Computed values

## HF-covered rutile SnO2(110) (2.3 HF/nm², initially bare), 1.29 nm² supercell
HSE06//r²SCAN+rVV10 results
remark: sensitive to the slab's thickness
shift of the vacuum level from the unmodified surface (against the potential deep in the slab): 0.11 eV

## La2O3(0001) (hexagonal), starting from the bare surface, with 5.8 O per square nanometre exchanged for 2 Cl apiece, 1.20 nm² supercell
r²SCAN+rVV10 results
remark: a rebuilt layer, which a real surface needn't reach
shift of the vacuum level from the unmodified surface (against the potential deep in the slab): 1.19 eV

## initially bare Si(111), with adatoms and rest atoms (2×2), after adsorbing 5.2 Br per nm², 1.53 nm² cell
rev-vdW-DF2//r²SCAN+rVV10 results
remark: a rebuilt layer, which a real surface needn't reach; r2SCAN+rVV10 missed its lab check on level shifts
shift of the vacuum level from the unmodified surface (against the potential deep in the slab): 0.46 eV

## Ge(110):H with one H on every top-layer Ge atom, after uptake of 1.5 HCl per nm², 1.36 nm² supercell
RPBE//r²SCAN+rVV10 results
remark: a rebuilt layer, which a real surface needn't reach; r2SCAN+rVV10 missed its lab check on level shifts
shift of the vacuum level from the unmodified surface (against the potential deep in the slab): 0.42 eV